DFT results

compound, case, theory, remark, total spin population on the C atoms [electrons], total spin population on the Ca atoms [electrons], total spin population on the Si atoms [electrons]
4H-carborundum, "Ca atom occupying a Si lattice site, 4H, k site of the Si sublattice, charge state +1 with S = 3/2, near-Cs symmetry", DD-PBE0 on HSE06 geometries, a state with opposed spins is lower; the ground state is unsure, 2.67, 0.22, 0.11